[HSE] HfO2 (Pca21), C on O's site next to a vacancy of O, charge -1, spin 1/2, on the O site with 3 Hf at a mean 2.10 Å and the O site with 4 Hf at a mean 2.18 Å, about C1 symmetry, nucleus: C with 4 Hf at 2.08 to 2.17 Å, part of the defect, 4.42 Å from the atom with the most spin (remark: this charge is never the stable one; the electron may be partly the host's own): principal ¹³C hyperfine coupling constant of smallest magnitude = 5.96 MHz, middle principal component of the carbon-13 HFC tensor (ordered by magnitude) = 6.43 MHz, largest-magnitude principal component of the carbon-13 HFC tensor = 22.3 MHz, core-polarization contribution to the ¹³C isotropic hyperfine coupling constant = -5.14 MHz
[HSE] zinc blende SiC, F on the C site (FC), 3C polytype, charge +2, spin 1/2, about C3v symmetry, nucleus: C with 4 Si at 1.88 to 1.89 Å, 3.57 Å from the atom with the most spin, mean of 3 alike (remark: probably depends on the cell's size): principal ¹³C hyperfine coupling constant of smallest magnitude = 9.96 MHz, middle principal component of the carbon-13 HFC tensor (ordered by magnitude) = 10.0 MHz, largest-magnitude principal component of the carbon-13 HFC tensor = 10.2 MHz, core-polarization contribution to the ¹³C isotropic hyperfine coupling constant = 0.34 MHz